* Ce4Rh12Si [#229], neutral rhodium vacancy (12-fold site), 34-atom supercell, referenced to the pure elements: DFT-r2SCAN E_f 1.4 eV
* Zn6SSe2Te3 [P3m1], neutral Zn vacancy (site 1 of 6), 36-atom cell, from the pure elements: DFT-PBEsol E_f 2.0 eV